Calculated properties

## amorphous SiO2 with 4.1 OH per 100 Å² of surface, triisobutylaluminium adsorbed, 1.45 nm² cell, gas at 10 Pa
transition-state theory on HSE06-D3(BJ)//r2SCAN+rVV10 results
remark: not checked against measurements; one patch of a glass that a learned potential made; the slab has a lower form
log₁₀ of the equilibrium fractional surface coverage of the undissociated molecule at 250 °C, reactions excluded: -1.2